| Crystal | Symmetry | Case | Functional | Calculated energy gap [eV] |
|---|---|---|---|---|
| orthorhombic Ta3VO10 | Amm2 | +1.6% biaxial strain in the (001) plane | DFT-PBEsol | 1.87 |